Calculated properties

With PBEsol ΔSCF on r2SCAN+rVV10 geometries, we obtain for a C atom (bonded to 3 H and Si; one of 3 alike) of intact adsorbed SiMe3(OH) on OH-terminated amorphous HfO2 (6.7 OH nm⁻²) (coverage 0.84 × 10¹⁴ cm⁻²) (remark: its lab check passed, but had no case like this; one small patch, and a learned potential made the glass) a core-level C 1s binding energy (from the vacuum level of the adsorbate-free surface, calibrated to one measured line) of 288.78 eV.
Calculations on a C atom (in C3H8N; bonded to 2 H, C and N) of the adsorbed product of the step Hf(NEtMe)4 → Hf(NEtMe)3* + NEtMe* on bare α-quartz SiO2(0001) surface closed by Si–O–Si bridges (coverage 0.70 × 10¹⁴ cm⁻²) with r2SCAN ΔSCF on r2SCAN+rVV10 geometries (remark: its lab check passed, but had no case like this; the product may have lower forms) yield a core-level C 1s binding energy (from the vacuum level of the adsorbate-free surface, calibrated to one measured line) of 291.60 eV.
Calculations on a C atom (bonded to 3 H and C; one of 8 alike) of intact adsorbed Hf(NEt2)4 on bare Ru(0001) surface (coverage 0.63 × 10¹⁴ cm⁻²) with r2SCAN ΔSCF on r2SCAN+rVV10 geometries (remark: its lab check passed, but had no case like this) yield a core-level C 1s binding energy (from the Fermi level, calibrated to one measured line) of 284.71 eV.